First-principles data

Hf3Fe2Cu in P4/mmm
functional: PBEsol
density of states within about 0.2 eV of the Fermi level: 0.567 states/eV per atom
shear modulus (Hill average): 66.87 GPa
Young's modulus (Hill average): 177.2 GPa
elastic constant C11: 287.1 GPa
elastic constant C12: 113.2 GPa
elastic constant C13: 114.5 GPa

InZn2Ba4 in R-3m, no. 166
functional: r2SCAN
formation energy: -0.23 eV/atom

Tl2MgCl4 in C2/m, no. 12
functional: r2SCAN
hole mass (harmonic mean over directions): 1.024 m_e

Ir2Cr2Ti3Hf in I4mm, no. 107
functional: PBEsol
volume: 14.5 Å³/atom

Zn2SnSiAs4 in I-42m, (100) surface, 14.2 Å film
functional: HSE06
theoretical band gap: 0.79 eV

Co2Sr6C6P5N in Pm, no. 6
functional: HSE06
formation energy: -0.20 eV/atom

Sn3Ti2S10 in P-3m1, no. 164
functional: r2SCAN+D3(BJ)
theoretical widest gap near the Fermi level: 0.565 eV
theoretical gap between filled and empty levels: 0.565 eV

Al10Cu2MoFeLa2 in C2, no. 5
functional: r2SCAN
density of states within about 0.4 eV of the Fermi level: 0.430 states/eV per atom
spin polarisation near the Fermi level: -10.05 %

Ni9Ti2Zr(0001) in R-3m, no. 166, 12.5 Å thin film
functional: PBEsol
work function: 5.02 eV

Ga8P2As5Sb in Pm, no. 6, Si atom occupying a Ga lattice site (site 5 of 8), 1/16 substitution
functional: BEEF-vdW
remark: doubtful: it includes the strain energy of another functional's geometry
substitution energy: 1.23 eV

K2SrSnBr6 in R3, Sb substituting for Sn, 1 in 4
functional: r2SCAN
lattice constant a: 8.097 Å
lattice constant c: 19.92 Å
mean distance from the doped site to its 6 nearest neighbours: 3.098 Å
change in volume per atom: -0.693 %

CrTi3N4 in Pmmm, no. 47
functional: HSE06
largest spin moment on one atom: 2.354 μB